α-cristobalite SiO2(101) slab bearing 4.9 single silanols (≡Si-OH) per square nanometer of surface, band of the Mo-Cl stretch of Cl bonded to Mo (one mode per cell) at the reacting site after the step O-MoCl4* + AlMe3 → O-MoMeCl3* + AlMe2Cl (earlier: MoCl5 binds at O-H and loses Cl as HCl), cell area 1.6 nm²
functional: rev-vdW-DF2
remark: the product may have lower forms
average length of the stretching bonds: 2.272 angstrom

bare Ru(0001), band of the symmetric Ga-C stretch of CH3 bonded to Ga (one mode per cell) at the reacting site after the step GaMe3 → GaMe2* + Me*, 1.0 nm² cell
functional: rev-vdW-DF2
remark: the product may have lower forms
average length of the stretching bonds: 2.007 angstrom

OH/H-terminated Ge(100)-(2×1) (one of each per dimer, all OH on the same side of the dimer row), band of the Ge-O stretch of OH bonded to Ge (2 modes per cell) at the reacting site after the step O-H* + Hf(NEtMe)4 → O-Hf(NEtMe)3* + HNEtMe, cell area 1.3 nm²
functional: r2SCAN+rVV10
remark: the product may have lower forms
average length of the stretching bonds: 1.807 angstrom
Cartesian interatomic force constant along the bond: 19.1 eV/Å²

hydroxylated (0001) surface of α-Al2O3 at a bridging OH coverage of 15.3 nm⁻², band of the Si-O stretch of O bonded to two Al and Si (one mode per cell) at the reacting site after the step O-H* + SiMe2(NMe2)2 → O-SiMe2(NMe2)* + HNMe2, cell area 1.4 nm²
functional: PBEsol
remark: the product may have lower forms
average length of the stretching bonds: 1.652 angstrom

pristine Ir(111) slab, band of the symmetric Ir-O stretch of OH bonded to two Ir (one mode per cell) at the reacting site after the step H2O → OH* + H* (H2O dissociates at a bond to H), cell area 1.0 nm²
functional: PBEsol
remark: the product may have lower forms
average length of the stretching bonds: 2.130 angstrom

β-Si3N4(0001) with 6.0 NH2 and 6.0 NH per nm², band of the Si-N stretch of NH2 bonded to Si (mixed with the Si-N stretch of NH2 bonded to Hf and Si; 2 modes per cell) at the reacting site before the step N-HfCl2(NH2)* + NH3 → N-HfCl(NH2)2* + HCl (earlier: HfCl4 binds at N-H and loses Cl as HCl, then NH3 replaces the grafted group's Cl with NH2, releasing HCl), 1.5 nm² cell
functional: rev-vdW-DF2
average length of the stretching bonds: 1.751 angstrom

pristine Mo(110) slab, band of the C-H stretch of CH bonded to two C and two Mo (mixed with the antisymmetric C-H stretch of CH3 bonded to C; one mode per cell) at the reacting site after the step Pt(MeCp)Me3 → Pt(MeCp)Me2* + Me*, cell area 1.1 nm²
functional: PBEsol
remark: other bonds also changed, which the equation doesn't show; the product may have lower forms
average length of the stretching bonds: 1.101 angstrom

a-InGaZnO4 surface at a coverage of 6.9 OH/nm², band of the C-C stretch of CH3 bonded to C (mixed with the skeletal bend at SiH2 bonded to N and O; bend of OH bonded to Ga and In; the 3rd highest in wavenumber of 3 such; one mode per cell) at the reacting site before the step O-H* + O-SiH2(NHtBu)* → (O)2SiH2* + tBuNH2 (earlier: SiH2(NHtBu)2 binds at O-H and loses NHtBu as tBuNH2), cell area 1.2 nm²
functional: r2SCAN+rVV10
remark: one small patch, and a learned potential made the glass
average length of the stretching bonds: 1.529 angstrom
Cartesian interatomic force constant along the bond: 16.8 eV/Å²
participation of the named motion in the band: 24 %

otherwise H-terminated Si(111), band of the antisymmetric Si-H stretch of SiH3 bonded to Si (4 modes per cell) at the reacting site after the step Si2H6(g) → SiH3* + SiH3* (at two neighbouring top atoms (bare Si and bare Si)), cell area 1.2 nm²
functional: r2SCAN+rVV10
remark: the product may have lower forms
average length of the stretching bonds: 1.485 angstrom
Cartesian interatomic force constant along the bond: 16.6 eV/Å²

hydroxylated m-HfO2(-111) with 2.3 terminal and 2.3 bridging OH groups per nm², band of the antisymmetric Hf-O stretch of O bonded to three Hf and Mo (mixed with the Hf-O stretch of O bonded to Hf and Mo; Mo-O stretch of O bonded to three Hf and Mo; one mode per cell) at the reacting site after the step O-H* + MoO2Cl2 → O-MoO2Cl* + HCl, cell area 1.3 nm²
functional: r2SCAN+rVV10
remark: the product may have lower forms
average length of the stretching bonds: 2.171 angstrom
Cartesian interatomic force constant along the bond: 3.7 eV/Å²

hydroxyl-covered (0001) facet of hexagonal-phase La2O3 (10.0 OH/nm²), band of the symmetric C-H stretch of CH3 bonded to Si (3 modes per cell) at the reacting site after the step O-H* + SiMe3(NMe2) → O-SiMe3* + HNMe2, cell area 1.2 nm²
functional: PBEsol
remark: one of several forms of this termination; the product may have lower forms
average length of the stretching bonds: 1.105 angstrom